Computed values

BaLa2Ir [R-3m] (+1% biaxial strain in the (0001) plane) was studied in PET-OMat-S (machine-learned potential), where its V/N equals 41.6 Å3/atom.